Relaxed structures from a DFT study of B on Al's site next to Sc on Al's site in AlN (P63mc)

They can include metastable forms, forms that only their symmetry keeps from distorting, and reference structures, such as a clean host or a free molecule. Many lattices were held, and may come from another functional. Learned potentials proposed many of the starting structures, and made any amorphous part.

A supercell with the defect (78 Al, 1 B, 80 N and 1 Sc atoms, charge +1, net moment 1 μB), relaxed in HSE06:
160
Lattice="-12.4285 0 0 6.2142 -5.3817 9.9579 -1.5536 13.4542 0" pbc="T T T"
Al -7.75 4.509 0.003
Al -4.662 4.484 -0.001
Al -1.573 4.5 0.006
Al -12.431 7.143 0.006
Al -6.209 7.184 0
Al -10.888 9.804 0.013
Al -1.541 9.804 0.014
Al -7.772 9.866 0.005
Al -4.655 9.869 0.006
Al -9.385 12.565 0.01
Al -3.044 12.566 0.011
B -12.429 11.98 0.152
N -12.428 12.282 1.603
N -7.785 -0.9 1.898
N -4.661 -0.903 1.892
N -1.535 -0.898 1.898
N -6.193 1.791 1.894
N -3.129 1.792 1.895
N -9.201 1.858 1.857
N -0.118 1.858 1.856
N -10.872 4.474 1.9
N -7.749 4.503 1.9
N -4.663 4.483 1.899
N -1.571 4.5 1.904
N -0.001 7.147 1.907
N -9.314 7.157 1.899
N -6.21 7.182 1.903
N -3.117 7.164 1.899
N -10.861 9.8 1.901
N -1.567 9.801 1.902
N -7.772 9.86 1.904
N -4.656 9.864 1.905
Sc -10.874 0.817 2.349
Al -7.727 0.903 2.493
Al -4.661 0.891 2.49
Al -1.594 0.905 2.494
Al -9.296 3.618 2.497
Al -6.209 3.587 2.492
Al -3.115 3.588 2.492
Al -0.021 3.617 2.495
Al -10.869 6.269 2.498
Al -7.756 6.283 2.495
Al -4.665 6.271 2.492
Al -1.567 6.279 2.503
Al -9.305 8.935 2.5
Al -3.125 8.939 2.501
Al 0 8.928 2.501
Al -6.212 8.972 2.489
Al -10.846 11.581 2.453
Al -1.582 11.582 2.453
Al -7.767 11.656 2.479
Al -4.661 11.658 2.48
N -9.34 -1.798 4.347
N 0.018 -1.797 4.348
N -6.22 -1.79 4.377
N -3.101 -1.788 4.378
N -7.766 0.897 4.385
N -4.661 0.896 4.387
N -1.555 0.901 4.386
N 1.554 0.878 4.43
N -9.316 3.591 4.397
N -6.214 3.586 4.397
N -3.112 3.588 4.396
N 0 3.59 4.392
N -7.762 6.28 4.398
N -4.665 6.277 4.396
N -1.561 6.28 4.407
N 1.56 6.277 4.403
N -9.32 8.959 4.4
N -6.214 8.978 4.39
N -3.108 8.959 4.401
N 0 8.956 4.394
Al -7.777 -0.898 4.96
Al -4.661 -0.895 4.967
Al -1.544 -0.895 4.961
Al 1.554 -0.912 5.004
Al -9.318 1.794 4.983
Al -6.212 1.791 4.98
Al -3.111 1.794 4.981
Al -0.002 1.796 4.984
Al -7.762 4.488 4.991
Al -4.664 4.486 4.988
Al -1.557 4.482 4.986
Al 1.555 4.482 4.986
Al -9.311 7.165 4.999
Al -6.213 7.184 4.969
Al -3.118 7.166 5.001
Al 0 7.164 4.992
Al -7.772 9.873 4.966
Al -4.656 9.874 4.966
Al -1.551 9.858 4.971
Al 1.55 9.858 4.971
N -6.223 -3.574 6.865
N -3.097 -3.572 6.865
N 0 -3.59 6.869
N 3.107 -3.591 6.869
N -7.782 -0.897 6.86
N -4.66 -0.894 6.865
N -1.54 -0.892 6.86
N 1.554 -0.909 6.889
N -6.215 1.787 6.878
N -3.109 1.796 6.88
N 0 1.8 6.881
N 3.11 1.799 6.882
N -7.758 4.496 6.902
N -4.67 4.495 6.901
N -1.556 4.484 6.886
N 1.556 4.485 6.885
N -9.292 7.161 6.917
N -6.213 7.209 6.873
N -3.137 7.161 6.918
N 0 7.165 6.896
Al -6.22 -1.776 7.444
Al -3.099 -1.775 7.444
Al -6.213 9 7.413
Al -0.002 -1.798 7.472
Al 3.109 -1.8 7.472
Al -7.772 0.895 7.463
Al -4.659 0.897 7.465
Al -1.55 0.902 7.462
Al 1.553 0.898 7.46
Al -6.215 3.572 7.471
Al -3.108 3.59 7.465
Al 0.001 3.591 7.472
Al 3.109 3.591 7.465
Al -7.714 6.288 7.489
Al -4.714 6.287 7.491
Al -1.565 6.274 7.479
Al 1.565 6.274 7.479
Al -3.107 8.971 7.454
Al 0 8.966 7.461
Al 3.107 8.97 7.453
N -4.66 -4.201 9.322
N -6.226 -1.752 9.345
N -3.092 -1.752 9.343
N -1.549 -4.495 9.352
N 1.553 -4.494 9.358
N 4.656 -4.495 9.351
N -0.002 -1.799 9.369
N 3.107 -1.802 9.37
N -4.656 0.898 9.366
N -1.547 0.911 9.363
N 1.552 0.898 9.364
N 4.651 0.899 9.363
N -6.215 3.55 9.373
N -3.112 3.596 9.366
N 0.002 3.602 9.374
N 3.111 3.598 9.367
N -7.556 6.299 9.443
N -4.872 6.297 9.443
N -1.599 6.282 9.382
N 1.598 6.284 9.382
Al -6.31 -3.515 9.949
Al -3.01 -3.514 9.949
Al 0.012 -3.595 9.955
Al 3.094 -3.597 9.956
Al -4.657 -0.89 9.954
Al -3.104 1.79 9.957
Al 3.101 1.791 9.957
Al -0.001 7.17 9.95
